DFT results

KYLuF7 [Amm2, #38]
functional: HSE06 hybrid DFT
remark: doubtful: it includes the strain energy of another functional's geometry
energy of mixing ΔE_mix (reference states: KY2F7 and KLu2F7, both in space group Cmmm): 0.668 meV/atom